DFT results

| Compound | Space group | Functional | Result |
|---|---|---|---|
| CsKCaI4 | I4mm | r2SCAN+rVV10 | mh* (ab plane) 3.2 m_0; hole effective mass along the c axis 1.5 m_0 |
| Sc4CBi2 | I4/mmm | DFT (r2SCAN) | magnetization M 0.2 μB per atom |
| TiMo5 | Cmmm | DFT (r2SCAN) | imaginary dielectric function ε2 (interband only) at 3 eV 22; imaginary dielectric function ε2 (interband only) at 5 eV 18 |
| Zn2Ga3Sn | Cmcm | DFT (r2SCAN) | colour parameter L* 95; CIELAB red-green coordinate a* 0.00; yellowness (b*) 0.00; CIE 1976 a,b chroma 1 |